DFT results

Re2SeTe3 (P-1, #2), nanosheet, N = 2 layers | rVV10 | cleavage energy: 0.4 J/m2